Simulation summary

At the rVV10 level, Hf2ZrS2Se4 (C2/m) (-3% biaxial strain in the (001) plane, other dimensions held) shows a minimum optical phonon frequency ω_min at the Γ point (imaginary modes negative) of 35.25 cm^-1.

According to HSE, TaV2C2 (C2/c) has a computed bandgap energy of 0.00 eV.

At the PBE0 level, Pb5SSe2Te2 (R3m) shows a computed bandgap energy of 1.46 eV.

At the GGA-PBEsol level, hexagonal TiB2 (uniaxially strained by -2.25% along [11-20]) (remark: without LO-TO splitting) shows a maximum zone-center phonon frequency (no LO-TO splitting) of 967 cm^-1.